Simulation summary

[DFT (r2SCAN)] MoSi2 (space group I4/mmm), Sn migration by the interstitial mechanism (remark: not checked against measurements; may not be converged with the cell's size; a lower, disordered structure isn't counted): transition-state solution energy of Sn, highest saddle, vs. elemental bulk Sn = 9.87 eV
[optB86b-vdW on r2SCAN geometries] tungsten disilicide (space group I4/mmm), Ru interstitial migration (remark: not checked against measurements; may not be converged with the cell's size): transition-state solution energy of Ru, highest saddle, vs. elemental bulk Ru = 7.80 eV
[optB86b-vdW on r2SCAN geometries] TiB2 (space group P6/mmm), Al migration by the interstitial mechanism (remark: not checked against measurements; may not be converged with the cell's size): transition-state solution energy of Al, highest saddle, vs. elemental bulk Al = 11.51 eV